1. orthorhombic Ti3Sn (001) surface, film 7.1 angstroms in thickness: MACE-MPA-0 (machine-learned potential) surface energy 1.47 J/m²